DFT results

RuH(PF₂)₂(PF₃) on Ru(0001) by rev-vdW-DF2 -> shortest bond from adsorbate Ru to surface Ru 2.59 Å, shortest bond from adsorbate P to surface Ru 2.32 Å, shortest bond from adsorbate H to surface Ru 1.86 Å, longest Ru-P bond length within the adsorbate 2.28 Å, longest F-P bond length within the adsorbate 1.62 Å, Ru-H bond length within the adsorbate 1.96 Å